Crystal, Space group, Method, Remark, "⟨dNN⟩ (Pt site, 12-fold coordination) [Å]"
ZnPtAg3, #8, r2SCAN, -, 2.838
MnCo2Pt8, #12, PBEsol, -, 2.721
CrRu2Pt6, C2/m, r2SCAN, not the ground state; doubtful, 2.768
Fe3Pt8, #12, r2SCAN, -, 2.748
Co4PdPt, Cm, PBEsol, -, 2.601
MoIr3Pt2, #12, PBEsol, -, 2.739
Pt2Cu4Al, #12, PBEsol, -, 2.669
TiPdPt6, #12, r2SCAN, -, 2.780